According to r2SCAN ΔSCF, the (F(i) + H(i)) complex in fluorite CaF2 (charge 0, atom: Ca with 9 F at 2.29 to 2.85 Å and 1 H at 2.43 Å, 2.4 Å from the defect) (remark: such values missed their lab check, which had only other elements) has a Ca 2p binding energy shift with respect to the pristine bulk of 0.23 eV, an initial-state component of the calcium 2p XPS chemical shift, referenced to the defect-free host of 0.28 eV and a final-state contribution to the Ca 2p core-level shift relative to the perfect crystal of -0.05 eV.